1. PdPtSe$_{4}$ [No. 12]: OFR2 density of electronic states g(E) within roughly 0.4 eV on either side of the Fermi level 0.223 states/eV per atom
2. Fe$_{8}$Mo$_{3}$Nb [No. 156]: HSE density of electronic states g(E) within roughly 0.4 eV on either side of the Fermi level 0.383 states/eV per atom, spin polarisation of the electronic states near the Fermi level 18.71 %, highest spin moment of any atom 2.963 Bohr magnetons
3. C11b PdTi$_{2}$: r²SCAN+D3(BJ)-ATM density of electronic states g(E) within roughly 0.4 eV on either side of the Fermi level 0.683 states/eV per atom
4. GaPd$_{3}$Sr [No. 129]: v2-sregTM density of electronic states g(E) within roughly 0.4 eV on either side of the Fermi level 0.361 states/eV per atom
5. Al$_{3}$Ta$_{2}$Hf$_{4}$C$_{3}$ [No. 15], neutral C vacancy ($\mathrm{V_{C}}$) (site 1 of 2), 24 atoms per supercell: r²SCAN density of electronic states g(E) within roughly 0.4 eV on either side of the Fermi level 0.432 states/eV per atom
6. L12 Pt$_{3}$Ti [No. 221], La incorporated on the Ti sublattice ($\mathrm{La_{Ti}}$), sublattice concentration 1/8: HSE density of electronic states g(E) within roughly 0.4 eV on either side of the Fermi level 0.204 states/eV per atom
7. Cu$_{2}$Ag$_{7}$ [No. 12], neutral B interstitial defect ($\mathrm{B_{i}}$), 36 atoms per supercell: HSE density of electronic states g(E) within roughly 0.4 eV on either side of the Fermi level 0.219 states/eV per atom
8. InZr$_{5}$ [No. 189]: GGA-PBEsol density of electronic states g(E) within roughly 0.4 eV on either side of the Fermi level 1.034 states/eV per atom
9. L12 Ni3Sn [Pm-3m], Ge substituting for Sn, 1 in 8: TM density of electronic states g(E) within roughly 0.4 eV on either side of the Fermi level 0.800 states/eV per atom
10. Zn$_{3}$LaMg$_{2}$ [No. 191], Cu incorporated on the Mg sublattice ($\mathrm{Cu_{Mg}}$), sublattice concentration 1/12: GGA-PBEsol density of electronic states g(E) within roughly 0.4 eV on either side of the Fermi level 0.457 states/eV per atom
11. MgV4O10 [P-1], Mo substituting for V (4-fold site), 1 in 8: GGA-PBEsol density of electronic states g(E) within roughly 0.4 eV on either side of the Fermi level 0.322 states/eV per atom, spin polarisation of the electronic states near the Fermi level 76.44 %, net spin magnetization integrated over the cell 5 Bohr magnetons, highest spin moment of any atom 0.926 Bohr magnetons
12. Pt$_{3}$HfSe$_{6}$Te$_{2}$ [No. 156], neutral Pt on the Te site ($\mathrm{Pt_{Te}}$) (site 1 of 2), 36 atoms per supercell: HSE06+D3(BJ) density of electronic states g(E) within roughly 0.4 eV on either side of the Fermi level 0.116 states/eV per atom
13. Pt$_{2}$SnTiSe$_{8}$ [No. 12], neutral Sn interstitial ($\mathrm{Sn_{i}}$), 24 atoms per supercell: HSE12s density of electronic states g(E) within roughly 0.4 eV on either side of the Fermi level 0.216 states/eV per atom
14. ZnSc$_{4}$ [No. 139], Ga incorporated on the Zn sublattice ($\mathrm{Ga_{Zn}}$), sublattice concentration 1/5: r²SCAN density of electronic states g(E) within roughly 0.4 eV on either side of the Fermi level 1.323 states/eV per atom
15. Hf$_{5}$Ge$_{3}$ [No. 193]: GGA-PBEsol density of electronic states g(E) within roughly 0.4 eV on either side of the Fermi level 0.492 states/eV per atom
16. ZrRh8Sb2 [Immm], neutral Sb vacancy, 33-atom cell: GGA-PBEsol density of electronic states g(E) within roughly 0.4 eV on either side of the Fermi level 0.939 states/eV per atom